Crystal; Space group; Case; Theory; Remark; Result; lab value
hexagonal Nb2Co3Ge; P63/mmc, hexagonal; -; DFT-r2SCAN; -; "elongation of the equilibrium crystal shape 1; equilibrium morphology flatness 1.06; weighted surface energy of the Wulff shape 2.41 J/m²; E_f of a 5 nm nanoparticle 0.007 eV per atom; sphericity of the equilibrium crystal shape 0.98"; -
orthorhombic ScTi4N5; Immm, orthorhombic; (010) surface; DFT-r2SCAN; -; work function φ 2.61 eV; -
cubic HfTa63N64; Fm-3m, cubic; no spin; DFT-r2SCAN; -; "mass per unit volume 15.11 g/cm³; crystal binding energy relative to isolated atoms 7.36 eV per atom; DOS(EF) 0.313 per eV per atom"; -
MgRuO4; P2/c; -; r²SCAN+rVV10; -; "mass per unit volume 4.96 g/cm³; E_compound − E_competing phases 42 meV atom⁻¹; crystal binding energy relative to isolated atoms 4.95 eV per atom"; -
orthorhombic YBO3; Cmcm, orthorhombic; -; DFT-HSE06; -; calculated band gap 7.08 eV; -
cubic Zr6PtGa; Pm-3, cubic; (111) surface; DFT-r2SCAN; on (111), S nearest to Zr, H to Ga; dissociation barrier of adsorbed H2S (r2SCAN) 0.18 eV; -
tetragonal NaAlSe2; I-42d, tetragonal; -; DFT-r2SCAN; -; "mass per unit volume 3.30 g/cm³; E_compound − E_competing phases -61 meV atom⁻¹; crystal binding energy relative to isolated atoms 3.66 eV per atom"; -
Hf5N2; C2/c; interstitial Co; DFT-r2SCAN; -; "binding energy of a single interstitial Co atom -1.34 eV; change in cell volume induced by one extra cobalt atom 12.5 Å^3; net cell magnetic moment change ΔM for one added Co atom 0.00 μB"; -
TaZn3; Pm-3m; -; r²SCAN with the RPA's correction; -; average E_f of a set of vacancies after RPA correction 2.31 eV; -
orthorhombic Y3NiSi3; Imm2, orthorhombic; -; DFT-r2SCAN; the magnetic order is undecided; magnetic moment per atom 0.11 μB per atom; -
hexagonal CaRh3Ga2; P6/mmm, hexagonal; -; DFT-r2SCAN; -; bulk modulus 141 GPa; -
SmPtGa3; I-4m2; -; DFT-r2SCAN; -; volume per atom 18.5 Å³ per atom; -
ScSb; Pm-3m; -; r²SCAN+rVV10; -; magnetic moment per atom 0.00 μB per atom; -
monoclinic MgHf2N3; C2/m, monoclinic; -; DFT-r2SCAN; -; "γ (most stable face and termination) 1.45 J/m²; Φ (lowest-energy face, lowest-energy termination) 2.04 eV"; -
monoclinic SrSiP2; C2/c, monoclinic; (001) surface; DFT-r2SCAN; -; surface formation energy 0.76 J/m²; -
tetragonal U8TiSb8Te7; I4mm, tetragonal; -; r²SCAN+rVV10; the magnetic order is undecided; "largest local moment 2.80 μB; Js 0.46 T; magnitude of the spin polarization at the Fermi level 69 %"; -
tetragonal RbBC4N4; I41/a, tetragonal; -; r²SCAN+rVV10; -; "mass per unit volume 1.88 g/cm³; E_compound − E_competing phases 419 meV atom⁻¹; crystal binding energy relative to isolated atoms 5.74 eV per atom"; density 1.764 g/cm³ (tetragonal, calculated from X-ray cell)
Cu2HgSiSe2S2; C2; -; DFT-r2SCAN; -; calculated band gap 0.45 eV; -
tetragonal Sr2ZnMoO6; -; (100) surface; r²SCAN+rVV10; about 0.6 eV less on a face of like energy; "semi-local DFT electron affinity (EA) 3.92 eV; ionization potential (semilocal DFT) 6.40 eV"; -
monoclinic BiGa7Nb8O32; Cm, monoclinic; (101) surface; DFT-r2SCAN; -; surface formation energy 0.80 J/m²; -
tetragonal DyZnAsO; P4/nmm, tetragonal; -; r²SCAN, without spin-orbit coupling, averaged at 300 K, over all directions; -; avg. mh* 0.40 m₀; -
Er3CuAl3Ge2; P-62m; -; DFT-r2SCAN; 4f moments left out; magnetic moment per atom 0.00 μB per atom; -
orthorhombic Rh6CuIn5; Cmmm, orthorhombic; -; DFT-r2SCAN; -; volume per atom 15.8 Å³ per atom; -
SrTb2O4; Pnma; -; DFT-r2SCAN; -; E_form -3.62 eV per atom; -
orthorhombic ScCoGe; Pnma, orthorhombic; (101) surface; DFT-r2SCAN; on (101), next to Co and Sc; E_ads(dissociated H2O, adjacent fragments, r2SCAN) -3.19 eV; -
hexagonal CuSb; P63/mmc, hexagonal; -; DFT-r2SCAN; -; E_form 0.04 eV per atom; -
Na2BaMnV2O8; P-3; -; r²SCAN+U; the magnetic order is undecided; "largest local moment 4.18 μB; Js 0.30 T; magnetic energy difference ΔE = E_other − EFM (lowest-energy other order) 0.0 meV per magnetic atom"; -
tetragonal TbBi2O4Cl; P4/mmm, tetragonal; -; r²SCAN+D4; -; "shear modulus of elasticity 43 GPa; tensile modulus 109 GPa"; -
monoclinic TiSe3; P21/m, monoclinic; (201) surface; r²SCAN+rVV10; -; surface formation energy 0.33 J/m²; -
orthorhombic Y8B31C; Imm2, orthorhombic; no spin; DFT-r2SCAN; -; "mass per unit volume 4.38 g/cm³; crystal binding energy relative to isolated atoms 6.45 eV per atom; DOS(EF) 0.103 per eV per atom"; -
orthorhombic VFeB; Pnma, orthorhombic; -; DFT-r2SCAN; -; "largest local moment 1.88 μB; Js 0.76 T; magnitude of the spin polarization at the Fermi level 3 %; magnetic energy difference ΔE = E_other − EFM (lowest-energy other order) 26 meV per magnetic atom"; -
KAg7Ta4Nb4O24; I4mm; -; DFT-HSE06; -; E_form -2.08 eV per atom; -